Simulation summary

Calculations on In4GaAs5 (space group R3m) with DFT (r2SCAN) yield a lattice constant a of 4.260 Å, a c-axis lattice parameter of 52.24 Å, a D_calc of 5.483 g/cm³ and an average nearest-neighbor distance of 2.585 Å.

Calculations on YRu2GeP (space group I4mm) with DFT (PBEsol) (remark: without LO-TO splitting) yield a maximum zone-center phonon frequency (no LO-TO splitting) of 392 cm-1.